Formula & Symmetry & Theory & Remark & Resistivity ρ at 300 K [micro-ohm cm] \\
\hline
cubic CdAgCa$_{2}$ & Fm$\bar{3}$m, #225 & PBEsol & - & 12.5 \\
tetragonal platinum monoboride & P4/nmm, #129 & r2SCAN & doubtful & 16.4 \\
trigonal Al$_{2}$BaSi$_{2}$ & P$\bar{3}$m1, #164 & PBEsol & doubtful & 61.0 \\
orthorhombic GaPdSc & Cmcm, #63 & PBEsol & - & 31.3 \\